Computed values

At the HISS level, Mn4YLaSi4 in No. 65 shows a mean density of states in a window of roughly ±0.2 eV centred on E_F of 0.267 states/eV per atom, a spin polarization near the Fermi level of -39.37 % and a largest on-site spin moment of 4.272 μB.